DFT results

Formula	Space group	System	Method	Result
Ba2MnO3	P-3m1	-	HLE17	largest local magnetic moment (spin contribution) 4.636 Bohr magnetons
GdZnAsO	P4/nmm	-	LC-ωPBE	largest local magnetic moment (spin contribution) 6.810 Bohr magnetons
GdAuOSe	P4/nmm	-	LDA	largest local magnetic moment (spin contribution) 6.987 Bohr magnetons
MnCo2B4	Immm	spins up-down-up-down	PBEsol	largest local magnetic moment (spin contribution) 1.388 Bohr magnetons; energy difference ΔE with respect to the FM-initialised solution 17.01 meV per Mn atom; near-Fermi-level density of states (DOS, window half-width ≈ 0.4 eV) 0.462 states/eV per atom